{"compound": "CBr2⁻ + H dissociation channel of electron attachment to an isolated CHBr2 molecule", "method": "ωB97M-V//ωB97X-D3(BJ)", "remark": "not checked against measurements", "minimum energy thermochemically required for the reaction at 0 K [eV]": 1.84}
{"compound": "gas-phase dissociative electron attachment e⁻ + PhNMe2 → C8H10N⁻ (SMILES [CH2]N(C)c1ccccc1) + H", "system": "parent molecule: N,N-dimethylaniline", "method": "ωB97M-V//ωB97X-D3(BJ)", "remark": "not checked against measurements", "minimum energy thermochemically required for the reaction at 0 K [eV]": 3.57}
{"compound": "gas-phase dissociative ionization e⁻ + SiMe3(NHtBu) → SiMe3 + NHtBu⁺ (rearranged) + 2 e⁻", "method": "ωB97M-V//ωB97X-D3(BJ)", "remark": "not checked against measurements", "minimum energy thermochemically required for the reaction at 0 K [eV]": 9.36}
{"compound": "dissociative electron attachment to gas-phase CFCl2 yielding F⁻ and CCl2", "method": "ωB97M-V//ωB97X-D3(BJ)", "remark": "not checked against measurements", "minimum energy thermochemically required for the reaction at 0 K [eV]": 0.81}
{"compound": "TaF5⁻ + AsH3⁺ ion-pair channel of gas-phase TaF5(AsH3) under electron impact", "method": "PBE0-D3(BJ)//ωB97X-D3(BJ)", "remark": "not checked against measurements", "minimum energy thermochemically required for the reaction at 0 K [eV]": 9.03}
{"compound": "EI fragmentation TiF2(NH2) + e⁻ → [NH2]⁺ + TiF2 + 2e⁻ (gas phase)", "method": "CCSD(T)//ωB97X-D3(BJ)", "remark": "not checked against measurements", "minimum energy thermochemically required for the reaction at 0 K [eV]": 15.38}
{"compound": "the gas-phase dissociative electron attachment e⁻ + GeH2Et → GeH2⁻ + C2H5", "method": "r2SCAN-D4//ωB97X-D3(BJ)", "remark": "not checked against measurements", "minimum energy thermochemically required for the reaction at 0 K [eV]": 0.71}
{"compound": "electron-attachment-induced AsH3 loss from gas-phase GeH2(AsH3) giving GeH2⁻", "method": "B2GP-PLYP-D3(BJ)//ωB97X-D3(BJ)", "remark": "not checked against measurements", "minimum energy thermochemically required for the reaction at 0 K [eV]": -0.29}
{"compound": "dissociative electron attachment to gas-phase IrFCl2 yielding Cl⁻ and IrFCl", "method": "ωB97M-V//ωB97X-D3(BJ)", "remark": "not checked against measurements", "minimum energy thermochemically required for the reaction at 0 K [eV]": -1.17}
{"compound": "the gas-phase ion-pair formation e⁻ + Al(Me-amd) → Al⁺ + Me-amd⁻ + e⁻", "system": "Me-amd: N,N'-dimethylacetamidinato", "method": "ωB97M-V//ωB97X-D3(BJ)", "remark": "not checked against measurements", "minimum energy thermochemically required for the reaction at 0 K [eV]": 8.38}
{"compound": "gas-phase reaction e + InO2 → InO + O⁺ + 2e", "method": "PBE0-D3(BJ)//ωB97X-D3(BJ)", "remark": "not checked against measurements", "minimum energy thermochemically required for the reaction at 0 K [eV]": 16.15}
{"compound": "the gas-phase ion-pair formation e⁻ + AlH2F → AlH2⁺ + F⁻ + e⁻", "method": "CCSD(T)//ωB97X-D3(BJ)", "remark": "not checked against measurements", "minimum energy thermochemically required for the reaction at 0 K [eV]": 10.60}
{"compound": "gas-phase dissociative electron attachment e⁻ + (COF)2 → FCO⁻ (much stretched) + FCO", "system": "parent molecule: oxalyl fluoride", "method": "r2SCAN-D4//ωB97X-D3(BJ)", "remark": "not checked against measurements", "minimum energy thermochemically required for the reaction at 0 K [eV]": 1.35}
{"compound": "gas-phase reaction e + GeFBr3 → GeBr3 + F⁺ + 2e", "method": "PBE0-D3(BJ)//ωB97X-D3(BJ)", "remark": "not checked against measurements", "minimum energy thermochemically required for the reaction at 0 K [eV]": 22.18}
{"compound": "gas-phase reaction e + NOI → NI + O⁺ + 2e", "method": "CCSD(T)//ωB97X-D3(BJ)", "remark": "not checked against measurements", "minimum energy thermochemically required for the reaction at 0 K [eV]": 18.92}
{"compound": "dissociative electron attachment to gas-phase ZrO2 yielding O⁻ and ZrO", "method": "CCSD(T)//ωB97X-D3(BJ)", "remark": "not checked against measurements; a ground state's spin is unsure", "minimum energy thermochemically required for the reaction at 0 K [eV]": 5.03}